DFT results

1. HfTi3N4 (Pm-3m): GGA-PBEsol formation enthalpy -1.88 eV per atom
2. NaCl-type SnAs, (110) facet, 12.1 Å film: MACE-MPA-0 (machine-learned potential) E_surf 0.39 J/m^2
3. ZrTi4N5 (C2/m), molybdenum substituting for titanium (MoTi) (site 2 of 2), 1 in 12: GGA-PBEsol substitutional energy 2.87 eV
4. CdZnGe2O6 (R3): GGA-PBEsol unit-cell parameter a 5.071 Å, unit-cell edge length c 14.39 Å
5. GaAlAsSb (R3m): DFT-LDA (remark: doubtful) electron band mass 0.09 mₑ
6. Ta2O5 (Cmmm), phosphorus substituting for oxygen (PO) (site 3 of 3), 5% P: GGA-PBE unit-cell parameter a 3.822 Å, b lattice parameter 14.04 Å, unit-cell edge length c 3.862 Å, mean distance between the dopant and its 2 nearest neighbours 2.386 Å, ΔV_atom/V_atom 4.717 %
7. YScN2, (110) film, about 10 Å thick ({100} on the underlying cubic axes), with Al for the outermost Y: PW91 computed VBM–CBM gap 0.48 eV
8. D023 HfAl3: DFT-LDA electronic density of states near the Fermi level (within about 0.2 eV) 0.282 states/eV per atom